Within DFT-HSE06, K2Ag2GeS4 (Fddd) is found to have an E$_f$ of -0.77 eV atom⁻¹.
A (11-20)-oriented surface of trigonal Mo$_2$Ti (P-3m1) (8.8 Å film) was studied in DFT-r2SCAN, where its surface energy γ equals 2.62 J m⁻².
Within DFT-r2SCAN, tetragonal AlZn$_2$AgSe$_4$ (I-42m) is found to have an E$_f$ of -0.78 eV atom⁻¹.
monoclinic AuAgCs$_3$I (C2/c) was studied in DFT-PBEsol, where its E$_f$ equals -0.51 eV atom⁻¹.
Within HISS, a (100)-oriented surface of tetragonal SnHfSc (P4/nmm) (10.5 Å film) is found to have a calculated band gap of 0.00 eV.
A (11-20)-oriented surface of rhombohedral PbMgF$_6$ (R-3) (10.6 Å film) was studied in HSE12, where its EA equals 6.00 eV.
A (100)-oriented surface of monoclinic YHOSe (P2$_1$/m) (5.1 Å film) was studied in DFT-PBEsol, where its surface energy γ equals 0.50 J m⁻².
Within DFT-PBEsol, a (100)-oriented surface of tetragonal Al$_2$GaV$_5$ (I4/mmm) (9.1 Å film) is found to have a surface energy γ of 2.14 J m⁻².
Sr3In4Al2 (C2/m) was studied in MACE-MPA-0 (machine-learned potential), where its lowest Γ-point phonon frequency excluding acoustic modes (imaginary reported as negative) equals 39.67 cm-1.
Within DFT-PBEsol, triclinic PbGeSi$_{14}$C$_4$ (P1) (remark: doubtful: it relaxed to a cell whose proportions differ from the given one's by over 8%) is found to have a DOS near E$_F$ (about ±0.4 eV) of 0.087 states/eV per atom and an alloy formation enthalpy from the Cm parent compounds GeSi$_7$C$_2$ and PbSi$_7$C$_2$ of 0.483 meV per atom.
Within DFT-r2SCAN, a neutral Ta vacancy defect (VTa) in monoclinic Ru$_5$Nb$_3$Ta$_2$ (P2/m) (30-atom cell, from the pure elements) is found to have a formation energy of 3.38 eV.
A (11-20)-oriented surface of trigonal Al$_2$BPAs$_2$ (P3m1) (5.6 Å film) was studied in DFT (LDA) (remark: doubtful: it includes the strain energy of another functional's geometry), where its surface energy γ equals 0.52 J m⁻².
Within PET-OMat-S (machine-learned potential), Mn2CoBi3S6 (C2/m) is found to have a G$_H$ of 20.83 GPa, an E$_{Hill}$ of 57.42 GPa, a max. Γ phonon freq. (computed cell) of 329.3 cm-1, an alloy formation enthalpy from the R-3m parent compounds MnBiS$_2$ and CoBiS$_2$ of 6.676 meV per atom, a ν$_{VRH}$ of 0.378 and a longitudinal sound speed in the polycrystalline material of 4.014 km/s.
Within DFT-HSE06, a (001)-oriented surface of orthorhombic NiBaSi (Cmce) (3.8 Å film) is found to have a calculated band gap of 1.03 eV.
Within DFT-PBEsol, a (010)-oriented surface of monoclinic In$_2$Ba$_3$As$_4$ (C2/m) (8.8 Å film) is found to have an EA of 3.39 eV.
Within DFT-PBEsol, a Re substitutional on Ir (ReIr) in A15 IrTi$_3$ (1 in 8) is found to have a substitutional energy of 1.76 eV.
Within DFT-PBEsol, a Ti-for-Sb substitution (Ti_Sb) in Cl6LiSbTl2 (C2/m, #12) (1/4 substitution) is found to have a M$_{tot}$ per cell of 1 μB and a maximum spin magnetic moment on a single atom of 0.819 μB.
tetragonal Nb$_{25}$La$_2$C$_{27}$ (I4/mmm) (middle pair) was studied in DFT-HSE06, where its DOS near E$_F$ (about ±0.4 eV) equals 0.302 states/eV per atom.
monoclinic HgTeSe$_2$ (C2/m) was studied in DFT (LDA) (remark: doubtful: it relaxed to a cell whose proportions differ from the given one's by over 8%), where its G$_H$ equals 21.92 GPa, its E$_{Hill}$ equals 56.31 GPa and its ν$_{VRH}$ equals 0.285.
Within DFT-PBEsol, a neutral Si vacancy defect (VSi) (site 2 of 3) in tetragonal AgAu$_3$La$_2$Si$_4$ (P-4m2) (30-atom cell, from the pure elements) is found to have a formation energy of 0.51 eV.
Within r2SCAN+D3(BJ), a (001)-oriented surface of tetragonal NbTl$_2$CsTe$_4$ (I-42m) (4.5 Å film) is found to have an ionisation energy of 5.54 eV.
Within DFT-r2SCAN, the (100) surface of BaIr2In5 (Immm) (4.3 Å film) is found to have a DOS near E$_F$ (about ±0.2 eV) of 0.467 states/eV per atom.
A neutral N vacancy defect (VN) (site 3 of 6) in triclinic In$_7$N$_6$As (P1) (28-atom cell) was studied in DFT-PBEsol, where its DOS near E$_F$ (about ±0.4 eV) equals 0.146 states/eV per atom.
A neutral La vacancy defect (VLa) (next to 5 Ga and 2 Rh) in orthorhombic Ga$_3$RhLa$_4$ (Pmm2) (32-atom cell, from the pure elements) was studied in DFT-PBEsol, where its formation energy equals 2.64 eV.
A C substitutional on N (CN) (next to 4 In) in triclinic AlIn$_2$NP$_2$ (P1) (1 in 4) was studied in DFT-r2SCAN, where its length of lattice vector a equals 3.808 Å, its b equals 6.812 Å, its lattice parameter c equals 10.15 Å, its average distance from the impurity site to the 4 nearest atoms equals 2.209 Å and its relative variation of the volume per atom equals 0.127 %.
Within HISS, a (101)-oriented surface of tetragonal Co$_4$YBaP$_4$ (P4/mmm) (14.1 Å film) (remark: doubtful: it includes the strain energy of another functional's geometry) is found to have a surface energy γ of 1.17 J m⁻².
Within DFT-HSE06, a (100)-oriented surface of tetragonal Pt$_6$IrFe (I4/mmm) (5.8 Å film) (remark: doubtful) is found to have an E$_{vac}$ − E$_F$ of 5.36 eV.
Within DFT-HSE06, orthorhombic Al$_3$Ti (Fmmm) is found to have a cell volume per atom of 15.7 A^3/atom.
Within DFT-PBEsol, a (001)-oriented surface of monoclinic ZnAgPd$_3$ (C2/m) (14.1 Å film) is found to have a DOS near E$_F$ (about ±0.2 eV) of 0.464 states/eV per atom.
A neutral Tl vacancy defect (VTl) (next to 3 Cl and 1 S) in monoclinic Tl$_3$SCl (C2/m) (30-atom cell) was studied in DFT-HSE06, where its calculated largest eigenvalue gap in the neighborhood of the Fermi level equals 0.617 eV and its calculated energy separation between the highest filled and lowest empty states equals 0.000 eV.
Within DFT-r2SCAN, trigonal NiBa$_3$Sb$_2$O$_9$ (P-3m1) is found to have a length of lattice vector a of 5.759 Å and a lattice parameter c of 7.089 Å.
A Ni substitutional on Nb (NiNb) in 1T-NbS$_2$ (1 in 9) was studied in rVV10, where its substitutional energy equals 2.74 eV.